According to HSE, antimony replacing silicon at the interface between type-A CoSi2(111) and Si(111) (1.95×10¹⁴ per cm²) (remark: the contact is strongly strained; an idealized interface; the same calculation in r2SCAN failed its lab check) has an energy difference ΔE for Si-site substitution in bulk-like Si, measured from the main interface site of 0.55 eV, an E_rel (substitutional, Si atomic layer 3, main interface site = 0) of 0.25 eV, an energy change on moving the impurity from the main interface site to a substitutional site in the second atomic layer of Si of 0.07 eV, an energy with respect to the main interfacial site when replacing Si in the first atomic layer of silicon of 0.00 eV and an E(Si site, bulk CoSi2) − E(main interface site) of 0.54 eV.
According to r²SCAN+rVV10, a barium stannate (100)/trigonal lanthanum oxide (0001) junction has a work per unit area to separate the interface into two free surfaces of 1.29 J/m², a shortest distance across the interface of 1.99 Å and an interface dipole Δ of -0.27 eV.
According to r²SCAN with HSE06 band edges, NiSi on Si(001), with segregated C (remark: this method failed its lab check) has an n-type Schottky barrier height of 0.56 eV and a p-type Schottky barrier height of 0.56 eV.
At the r²SCAN with HSE06 band edges level, Re on AlGaN2(10-10) (remark: this method failed its lab check) shows an n-type Schottky barrier height of 2.01 eV and a p-type Schottky barrier height of 2.18 eV.
According to r²SCAN+rVV10, P63/mmc InGaO3(0001) on P-6c2 BaTiSi3O9(0001) has a shortest distance across the interface of 1.58 Å and an interface dipole Δ of -0.92 eV.
According to r²SCAN with hybrid band edges, amorphous Ho0.6Ge0.4O1.7 on 4H-SiC (remark: a learned potential made the glass; 4f levels left out) has a valence band offset (VBO, hole barrier) of 2.419 eV.
At the r²SCAN+rVV10 with HSE06 band edges level, P4/nmm LaOCl(001) on P41212 SiO2(100) shows a VBO (LaOCl − SiO2) of 1.13 eV and a CBO (LaOCl − SiO2) of -0.82 eV.
According to r²SCAN, the ScIn3–Cd2SeTe(001) interface has a specific interface energy γi of -0.20 J/m².
According to a dielectric-dependent hybrid + spin-orbit coupling, the silver antimonate/Ca0.5Pb0.5Sn0.5Ti0.5O3 heterojunction grown on BiAl0.75Sc0.25O3(001) (remark: this method failed a lab check: barrier for electrons) has a CBO (Ca0.5Pb0.5Sn0.5Ti0.5O3 − AgSbO3) of 2.881 eV.
At the r²SCAN level, the cobalt monophosphide–AlGaN2(10-10) interface shows a specific interface energy γi of 1.47 J/m².
According to r²SCAN+rVV10 with HSE06 band edges, platinum manganese (001) on an antimony selenide (100) substrate (remark: this method failed a lab check: a barrier's change between two metals on one substrate) has an n-type Schottky barrier height of 0.07 eV and a p-type Schottky barrier height of 1.27 eV.
At the r²SCAN+rVV10 with HSE06 band edges level, a rhenium(0001) coating on yttrium orthovanadate (100) shows an n-type Schottky barrier height of 0.47 eV.